{"compound": "Ga3AlSb4", "space_group": "P-43m", "system": "interstitial Sb, in the growth that favours it most", "method": "r²SCAN+rVV10 with HSE06 band edges", "E_form at the VBM (q = -3) [eV]": 6.29}
{"compound": "rhombohedral BaMg3(CO3)4", "space_group": "R32", "system": "O_i", "method": "r²SCAN with HSE06 band edges", "remark": "further charges may be stable", "zero-phonon transition energy for electron capture by the q = -1 defect [eV]": 3.76, "relaxation energy E_rel (electron capture, initial charge -1) [eV]": 1.90, "mean phonon energy ħω for electron capture at q = -1 [meV]": 98, "classical activation energy for non-radiative electron capture by a centre of charge -1 [eV]": 0.46, "emission peak energy for radiative electron capture in charge state -1 [eV]": 1.86, "luminescence band width at 300 K for capture of an electron by the defect with charge -1 [eV]": 1.04}